Simulation summary

H-terminated Si(110) (apart from the reaction site), band of the bend of H bonded to Ge and Si (the higher in wavenumber of 2 such; one mode per cell) at the reacting site after the step GeH3* → GeH* + H2(g) (at two bonded surface atoms (Si-GeH3 and Si-H)), 1.3 nm² supercell / GGA-PBEsol (remark: not checked against measurements; the product may have lower forms) / infrared intensity per cell for polarization perpendicular to the surface 2.1 km/mol
amorphous SiO$_2$ surface with 4.1 OH groups per nm², band of the O-H stretch of hydrogen-bonded OH bonded to Si (the lower in wavenumber of 2 such; one mode per cell) at the reacting site after the step O-H* + O-Hf(C5H5)(NMe2)2* → (O)2Hf(C5H5)(NMe2)* + HNMe2 (earlier: HfCp(NMe2)3 binds at O-H and loses NMe2 as HNMe2), 1.5 nm² supercell / GGA-PBEsol (remark: not checked against measurements; one small patch, and a learned potential made the glass; the product may have lower forms) / infrared intensity per cell for polarization perpendicular to the surface 210 km/mol
2×1-reconstructed (100) face of germanium with each row consisting of identically oriented OH–Ge–Ge–H dimers, band of the Mo-Cl stretch of Cl bonded to Mo (mixed with the skeletal bend at Mo bonded to Cl and three O; one mode per cell) at the reacting site after the step O-H* + MoO2Cl2 → O-MoO2Cl* + HCl, 1.3 nm² supercell / r2SCAN+rVV10 (remark: not checked against measurements; this method's intensities are noisy on Si and Ge, and weak ones by twofold or more; the product may have lower forms) / infrared intensity per cell for polarization perpendicular to the surface 26 km/mol
β-Si3N4(0001) with 6.0 NH2 and 6.0 NH per nm², band of the bend of NH bonded to two Si (the 2nd highest in wavenumber of 3 such; one mode per cell) at the reacting site after the step N-H* + SiMe3Cl → N-SiMe2Cl* + CH4, 1.5 nm² cell / rev-vdW-DF2 (remark: not checked against measurements; the product may have lower forms) / infrared intensity per cell for polarization perpendicular to the surface 0.2 km/mol
OH-terminated α-Al$_2$O$_3$(0001) with 15.3 bridging OH nm⁻², band of the umbrella of CH3 bonded to Si (3 modes per cell) at the reacting site after the step O-H* + SiMe3(NMe2) → O-SiMe3* + HNMe2, 1.4 nm² supercell / GGA-PBEsol (remark: not checked against measurements; the product may have lower forms) / infrared intensity per cell for polarization perpendicular to the surface 31 km/mol
adsorbate-free Ru(0001), band of the C-H stretch of CH bonded to two C and Ru (the lower in wavenumber of 2 such; 2 modes per cell) at the reacting site after the step aniline → NHPh* + H* (aniline dissociates at a bond to H), 1.0 nm² supercell / rev-vdW-DF2 (remark: not checked against measurements; the product may have lower forms) / infrared intensity per cell for polarization perpendicular to the surface 0.2 km/mol
hydroxylated hexagonal La2O3(0001), with 10.0 OH per nm², band of the bend of OH bonded to three La (the 3rd highest in wavenumber of 6 such; one mode per cell), 1.2 nm² cell / rev-vdW-DF2 (remark: not checked against measurements; one of several forms of this termination) / infrared intensity per cell for polarization perpendicular to the surface 1.3 km/mol
stepped 4H-SiC(0001) (bilayer steps, H-covered), band of the bend of CH bonded to three Si (4 modes per cell) at the reacting site before the step H* + H* → H2(g) (at two neighbouring atoms of a step's edge (C-H and C-H); with very narrow terraces), 2.6 nm² supercell / GGA-PBEsol (remark: not checked against measurements; rough, from few k-points) / in-plane IR intensity per cell (x + y) 480 km/mol
clean Si0.5Ge0.5(001)-2×1, band of the wag of AsH2 bonded to Si (one mode per cell) at the reacting site after the step AsH3(g) → AsH2* + H* (at the two atoms of one dimer (bare Si and bare Si)), 2.5 nm² supercell / r2SCAN+rVV10 (remark: not checked against measurements; this method's intensities are noisy on Si and Ge, and weak ones by twofold or more; the product may have lower forms) / infrared intensity per cell for polarization perpendicular to the surface 4.8 km/mol
hydroxylated ($\bar{1}$11) face of monoclinic-phase HfO$_2$ with singly coordinated OH at 2.3 nm⁻² and bridging OH at 2.3 nm⁻², band of the skeletal bend at Si bonded to two C, N and O (mixed with the Hf-O stretch of O bonded to Hf and Si; the higher in wavenumber of 2 such; one mode per cell) at the reacting site after the step O-H* + SiMe2(NMe2)2 → O-SiMe2(NMe2)* + HNMe2, 1.3 nm² supercell / rev-vdW-DF2 (remark: not checked against measurements; the product may have lower forms; less sure, as it couples to atoms that were held) / infrared intensity per cell for polarization perpendicular to the surface 27 km/mol